DFT results

orthorhombic HfAl in Cmcm, 0.2 at.% excess Hf by r2SCAN + transition-state theory with r2SCAN vibrations (remark: this method missed its lab check on diffusion in compounds; a lower path may exist) -> activation energy for net-transport (not tracer) diffusion of Al along the a axis at 300 °C 2.79 eV, log10 of the mass-transport (non-tracer) diffusion coefficient of Al along the a axis in cm²/s at 100 °C -41.7, log10 of the mass-transport (non-tracer) diffusion coefficient of Al along the a axis in cm²/s at 300 °C -28.6, log10 of the mass-transport (non-tracer) diffusion coefficient of Al along the a axis in cm²/s at 400 °C -24.9, Arrhenius prefactor of the a-axis net-transport (non-tracer) diffusivity of Al 0.0001 cm²/s, activation volume of the non-tracer, net-transport diffusivity of Al in the [100] direction 0.63 atomic volumes
H-covered Si(111) with one H adsorbed on each first-layer Si atom, recoil ejection of SiH from the surface, kick along the outward normal to the group SiH as a whole, which has 3 Si-Si bonds to the surface and whose Si lies 1.50 Å below the highest atom, 1.15 nm² cell at 0 K by r2SCAN meta-GGA (remark: this method missed its lab check on differences between elements' cohesive energies) -> frozen-geometry removal energy E$_{rem}$ of neutral SiH 6.95 eV
cubic AlAs in F-43m, (111) intrinsic stacking fault, in a short supercell by r2SCAN meta-GGA -> expansion normal to the fault plane 0.022 Å
Ag on the Ni site at the (110) twin boundary in MnP-type NiSi, 1.47 solute atoms per nm² by r2SCAN meta-GGA (remark: not checked against measurements) -> segregation energy from the same sort of site in bulk NiSi (negative if bound) at the most stable site -0.40 eV
rutile-type TiO$_2$ with 1 Si substituted for Ti per 8 formula units, (101) film clamped to the lattice of MoO2, space group P1, the ideal rutile cell's axes by r2SCAN+rVV10 (remark: not checked against measurements; undoped rutile TiO2 comes out much too soft; includes local shifts around the defects) -> avg. Ti polar shift ∥ a 0.020 Å, site-averaged Ti polar displacement δ$_b$ 0.008 Å, average Ti polar off-centering along c 0.005 Å
reaction OCH$_2$CF$_3$(g) + e⁻ → CF$_3$⁺(g) + HCHO(g) + 2e⁻, parent molecule: 2,2,2-trifluoroethoxyl radical by B2GP-PLYP-D3(BJ)//ωB97X-D3(BJ) (remark: not checked against measurements) -> thermochemical threshold at 0 K 9.79 eV
fluorinated m-HfO$_2$(-111) at a coverage of 18.3 F atoms nm⁻², O atom (bonded to Ru; one of 3 alike) of intact adsorbed RuO4, coverage 0.76 per nm² by r2SCAN on r2SCAN+rVV10 geometries (remark: the surface is metastable, as it has a lower form; a bond of the surface opens) -> ground-state Bader charge of O -0.49 e, initial-state O 1s CLS range over like atoms (max − min) 0.07 eV
reaction ZrCpCl2* → ZrCpCl* + Cl* on Si-terminated ZrSi2(021) (axes c < a < b) by harmonic transition-state theory on rev-vdW-DF2 (remark: this method missed its lab check on barriers) -> lg(k$_{fwd}$/s⁻¹) at 200 °C 4.5, lg(k$_{fwd}$/s⁻¹) at 300 °C 6.0, lg(k$_{fwd}$/s⁻¹) at 400 °C 7.0, log10(k$_{rev}$/s⁻¹) at 300 °C, per site at unit coverages 6.6
surface reaction CCHCHCO* + O* ⟶ CCCHCO* + OH* on the W(110) slab by rev-vdW-DF2 (remark: not checked against measurements) -> ΔE of reaction with adsorbates at infinite separation 1.31 eV
TiO$_2$ anatase, (100) film at +2% biaxial strain, space group Imma by G0W0@PBEsol on r2SCAN+rVV10 geometries (remark: not checked against measurements) -> calculated bandgap energy 3.94 eV
cubic AlSb in F-43m, (110) APB, with 10×10²⁰ free electrons per cm³ by LDA on r2SCAN geometries (remark: not checked against measurements) -> fault energy per unit area 384 mJ/m²
amorphous In-Ga-Zn-O (In:Ga:Zn = 1:2:1), O atom (bonded to 3 Ga; 3.87 Å from the defect) at an O vacancy holding two H (charge +2; as one H on metal and a hydroxyl; the missing O was bonded to 1 Ga and 3 Zn; nearest metals Zn at 1.8 Å, Zn at 1.9 Å, Zn at 2.1 Å, Ga at 2.4 Å and In at 3.4 Å) by r2SCAN meta-GGA (remark: such values missed their lab check; a learned potential made the glass) -> NQCC C_Q for ¹⁷O 6.26 MHz, EFG asymmetry parameter η 0.37
gaseous Si(CH3)(OSiH3)2(OSi(CH3)2(N(CH3)2)) by ωB97X-D3(BJ) -> μ$_{tot}$ 1.31 D
gas-phase reaction Te(NEt2)2 → Te(NHEt)(NEt2) + C2H4 by PBE0-D3(BJ) (remark: not checked against measurements) -> enthalpy of activation at 298 K (one step) 247.7 kJ mol⁻¹, ΔS^‡ for one step at 298 K, 1 bar -5 J/(mol K)
reaction MoF* + H* → Mo* + HF* on Mo/Si-terminated tetragonal MoSi2(110) by RPBE//rev-vdW-DF2 (remark: the saddle is only one stage's, and another may be higher; DFT didn't follow the whole path; the top lies below the separated reactants or products) -> E$_a$ relative to separately adsorbed reactants 1.69 eV
cubic Ta in Im-3m, hop of a single W impurity into an adjacent Ta vacancy, 2.86 Å jump with fractional vector 0.5, 0.5, 0.5 by RPBE (remark: not checked against measurements) -> migration barrier 0.98 eV